hexagonal La2O3 [P-3m1], Cu on La's site, charge +2, spin 1, about C1 symmetry, nucleus: La with 7 O at 2.34 to 2.81 Å, 2.72 Å from the atom with the most spin, mean of 2 alike / DD-PBE0 on HSE06 geometries (remark: a lower, rearranged state exists; the isotropic part lacks core polarization) / isotropic hyperfine constant a_iso of ¹³⁹La: -6.26 MHz / lanthanum-139 axial hyperfine parameter b (with A∥ = a + 2b): -0.64 MHz